Computed values

monoclinic Hf9Ta7N24 (space group Pm, no. 6)
functional: r2SCAN
shear modulus: 150 GPa
Young's modulus: 382 GPa

triclinic Cs4AsSe4 (space group P-1, no. 2)
functional: r2SCAN+rVV10
shear modulus: 6 GPa
Young's modulus: 15 GPa

Mg4PoSe3 (space group P-3m1)
functional: r2SCAN
shear modulus: 39 GPa
Young's modulus: 96 GPa

orthorhombic ZrAl2Si (space group Pmma, no. 51)
functional: r2SCAN
shear modulus: 61 GPa
Young's modulus: 153 GPa

trigonal lanthanum orthotellurate (space group P321, no. 150)
functional: r2SCAN
shear modulus: 30 GPa
Young's modulus: 81 GPa

cubic Cu3Ti2Ta2O12 (space group Pn-3, no. 201)
functional: r2SCAN+U
shear modulus: 117 GPa
Young's modulus: 301 GPa

Ag2Te3O8 (space group P-1)
functional: r2SCAN
shear modulus: 22 GPa
Young's modulus: 58 GPa

cubic LiYCo12Ni8AlB6 (space group F-43m, no. 216)
functional: r2SCAN
shear modulus: 95 GPa
Young's modulus: 248 GPa